Simulation summary

Calculations on LuMoO4 (P-1) with r²SCAN, quasi-harmonic to first order yield an α<sub>V</sub>/3 at 300 K (r2SCAN) of 5.9 ×10⁻⁶ K⁻¹, a r2SCAN average linear TEC in the range 300–1000 K of 6.9 ×10⁻⁶ K⁻¹, an average Grüneisen parameter at 300 K (r2SCAN) of 0.73 and a (∂P/∂T)_V at 300 K (r2SCAN) of 1.82 MPa/K.